{"compound": "silicon", "system": "Ti at an interstitial site, charge +1, spin 3/2, about Td symmetry, nucleus: Si with 4 Si at 2.35 to 2.36 Å, 5.95 Å from the atom with the most spin, mean of 12 alike", "method": "PBEsol on HSE06 geometries", "remark": "the isotropic part lacks core polarization", "isotropic part of the ²⁹Si hyperfine tensor [MHz]": -3.81, "b(²⁹Si) (A∥ = a + 2b) [MHz]": -0.28}
{"compound": "tetragonal (P42/nmc) phase of ZrO2 doped with Ba on 3.12% of cation sites, with 1.56% of the O sites vacant for charge compensation", "system": "zero stress, one Zr31BaO63 special quasirandom structure (SQS)", "method": "HSE06 on r2SCAN+rVV10 geometries", "remark": "the same calculation in r2SCAN+rVV10 missed its lab check", "energy above the polar orthorhombic phase (Pca2_1) [meV per formula unit]": 29.1}
{"compound": "gaseous BrF2⁻", "system": "singlet, anion of: bromine difluoride", "method": "ωB97X-D3(BJ)", "harm. freq. (mode 1/4, ascending) [1/cm]": 227, "harm. freq. (mode 2/4, ascending) [1/cm]": 227, "harm. freq. (mode 3/4, ascending) [1/cm]": 412, "harm. freq. (mode 4/4, ascending) [1/cm]": 460}
{"compound": "amorphous Si3N4 with 4.3×10¹⁴ cm⁻² NH2 and 4.3×10¹⁴ cm⁻² NH", "system": "W(CO)6 adsorbed, 1.16 nm² periodic slab, gas held at 10 Pa", "method": "transition-state theory on rev-vdW-DF2//r2SCAN+rVV10", "remark": "not checked against measurements; one patch of a glass that a learned potential made; the slab has a lower form", "log10(equilibrium coverage) of the molecularly adsorbed species at 250 °C, as a fraction of sites and with reactions neglected": -9.4}
{"compound": "clean Cu(111)", "system": "tetrakis(dimethylamido)hafnium adsorbed on a full inhibitor layer of benzotriazole (bound by benzotriazole → C6H4N3* + ½ H2; 4.7 per nm²), less one molecule per cell,, 1.48 nm² supercell", "method": "optB88-vdW//r2SCAN+rVV10", "remark": "not checked against measurements", "ΔE_ads for the molecularly adsorbed state (negative = stable) [eV]": -0.89}
{"compound": "wz-GaN:Ca,Ti with 8.33% Ca and 8.33% Ti as percentages of all cation sites", "system": "(0001) film, +2% biaxial strain, one Ga40Ca4Ti4N48 SQS", "method": "DFT-LDA", "remark": "the same calculation in HSE06 missed its lab check", "calculated bandgap energy (counting any defect levels) [eV]": 1.72}
{"compound": "superlattice extrinsic stacking fault on (1 1 1) with displacement vector 1/3[-1 -1 2] on each of two planes in L12 Al3Lu", "method": "r2SCAN meta-GGA", "remark": "not checked against measurements", "stacking fault energy [J/m²]": 0.073}
{"compound": "pristine C54-TiSi2(001)", "system": "reaction Ru(acac)2(CO)2 → Ru(acac)(CO)2* + acac* (with further changes of bonds; Ru(acac)2(CO)2 = bis(acetylacetonato)dicarbonylruthenium), 1.57 nm² supercell", "method": "r2SCAN+rVV10", "remark": "this method missed its lab check on barriers; a higher saddle may lie on the way; crowded by its periodic images; other bonds change too; the slab has a lower form", "saddle-point energy relative to the isolated reactants [eV]": -3.29}
{"compound": "amorphous HfO2", "system": "reaction Hf-O + NH3 → Hf-NH2 + H-O of one molecule with one Hf-O bond, at one 1.92 Å bond picked for a low transition state and for a low product, with the attacked Hf bonded to 7 O, and the leaving O to 2 Hf at an angle of 113° to the bond", "method": "rev-vdW-DF2 on r2SCAN+rVV10 geometries", "remark": "not checked against measurements; a learned potential made the glass; other bonds change too; the search is unsure in glasses with a metal", "initial-state energy (molecule next to the bond) referenced to the free gas and the bare glass [eV]": -0.46}
{"compound": "substitutional Al on the Ti site in the Ti3AlC(001)/m-HfO2(001)/Ti3AlC(001) metal–insulator–metal stack", "system": "electrode surface layer at interface 1, site coordination 4 Al + 1 C + 1 O, 7.5×10¹³/cm²", "method": "LAK", "remark": "one site in one model; only its sign was checked against measurements", "Δφ_bn (positive if EWF rises) [eV]": 0.15}
{"compound": "W", "space_group": "Im-3m", "system": "randomly placed interstitial B atoms, 12.0 per 100 lattice sites, atoms at rest, averaged over directions", "method": "r2SCAN + Kubo-Greenwood on PBEsol geometries", "remark": "not checked against measurements; spin-orbit coupling, which is left out, would probably raise it", "electrical resistivity in the T → 0 limit [micro-ohm cm]": 70.2, "residual resistivity per unit defect concentration [μΩ cm per % of sites]": 5.9}
{"compound": "elementary step N2H4* + Br* → NH2NH* + HBr* on Mo(110)", "method": "harmonic transition-state theory on optB88-vdW//rev-vdW-DF2", "remark": "the same calculation in rev-vdW-DF2 missed its lab check on barriers; only an estimate, as no saddle converged", "log10 of the forward rate coefficient in s⁻¹ per surface site at 200 °C, for unit coverages of the reactants": -4.5, "log10 of the forward rate coefficient in s⁻¹ per surface site at 300 °C, for unit coverages of the reactants": -1.3, "log10 of the forward rate coefficient in s⁻¹ per surface site at 400 °C, for unit coverages of the reactants": 0.9, "log10(k_rev/s⁻¹) at 300 °C, per site at unit coverages": 8.7}